HSE06 on r2SCAN+rVV10 geometries gives polar orthorhombic ZrO$_2$ (space group Pca2₁) ((011) film, biaxial strain ε = 0%, lowest-lying unconstrained +P to −P path found, 32 f.u.) a theoretical band gap (at the transition state) of 5.85 eV. HSE06 on r2SCAN+rVV10 geometries gives the 2D heterojunction of monolayer HfSe$_2$ and polar α-In$_2$Se$_3$-structured monolayer Al$_2$Se$_3$ ((1×1) on (1×1), polar sheet strained to be commensurate, its out-of-plane polarisation away from the HfSe$_2$ stacked on its six-fold coordinated side) (remark: not checked against measurements) a theoretical band gap of 1.24 eV. HSE06 on r2SCAN+rVV10 geometries gives the polar Pca2₁ phase of Hf$_{0.5}$Zr$_{0.5}$O$_2$ with 6.25 cat.% Ca and compensating vacancies on 3.12% of O sites ((001) film with ε$_{xx}$ = ε$_{yy}$ = 0% in the film plane, one Hf$_{15}$Zr$_{15}$Ca$_2$O$_{62}$ SQS supercell, homogeneous reversal, former spacer layers carrying the polarization afterwards and former polar layers acting as spacers) a theoretical band gap (at the transition state) of 5.31 eV. HSE06 on r2SCAN+rVV10 geometries gives antipolar orthorhombic (Pbca) ZrO2 with Sn on 6.25% of the cation sites (clamped to the polar phase's (001) plane at +2% biaxial strain, in its own lowest orientation, one quasi-random Zr30Sn2O64 cell) (remark: not checked against measurements) a theoretical band gap (counting any defect levels) of 5.19 eV. HSE06 on r2SCAN+rVV10 geometries gives o-HfO$_2$ (Pca2₁, polar) with 3.12% of O sites vacant and uncompensated (biaxially strained (0%) (111) film, Hf$_{32}$O$_{62}$ cell, single-domain polarization reversal passing through the tetragonal phase) a theoretical band gap (at the transition state) of 2.25 eV. HSE06 on r2SCAN+rVV10 geometries gives the polar Pca2₁ phase of HfO$_2$ with 12.5 cat.% Gd and compensating vacancies on 3.12% of O sites (coherent with the (111) plane of the polar phase at 0% biaxial strain, in its own most stable orientation, one SQS supercell (Hf$_{28}$Gd$_4$O$_{62}$)) (remark: not checked against measurements; 4f levels left out) a theoretical band gap (counting any defect levels) of 5.38 eV. HSE06 on r2SCAN+rVV10 geometries gives (Al, Nb)-codoped t-HfO$_2$ (P42/nmc) with dopants on 6.25% and 6.25% of cation sites, respectively (coherent with the (001) plane of the polar phase at +2% biaxial strain, in its own most stable orientation, one SQS supercell (Hf$_{28}$Al$_2$Nb$_2$O$_{64}$)) (remark: not checked against measurements; the tetragonal cell is distorted, and is tetragonal only on average) a theoretical band gap (counting any defect levels) of 4.91 eV. HSE06 on r2SCAN+rVV10 geometries predicts that (Mg, W) co-doped layered hexagonal AlN with 37.5% Mg and 12.5% W on the cation sites, layers held flat (fully relaxed, single Al$_{24}$Mg$_{18}$W$_6$N$_{48}$ SQS) (remark: this method missed its lab check; a structure wasn't relaxed in its final electronic state; a structure has almost no gap, so the k-mesh may be too coarse) has a theoretical band gap (counting any defect levels) of 0.00 eV.